DFT results

monoclinic Al5In3P6As2 [Pm, monoclinic], Hf_In (site 2 of 3), 1 in every 6 substituted / HSE06 / computed widest gap near the Fermi level: 1.700 eV / computed gap between filled and empty levels: 0.000 eV
monoclinic Ti2La2SiO9 [C2/m, monoclinic] / r2SCAN / computed widest gap near the Fermi level: 3.098 eV / computed gap between filled and empty levels: 3.098 eV
stannite CdCu2SiTe4 [I-42m, tetragonal], Mn_Cu, 1 in every 8 substituted / HSE06 (remark: doubtful: the moment doesn't fit the electron count, so bands are partly filled on this k-mesh) / computed widest gap near the Fermi level: 1.093 eV / computed gap between filled and empty levels: 0.000 eV / net spin moment of the cell: 4.75 μB / largest spin moment on one atom: 4.403 μB
Sc6InAlN8 [P-42m] / mBEEF / computed widest gap near the Fermi level: 2.597 eV / computed gap between filled and empty levels: 2.597 eV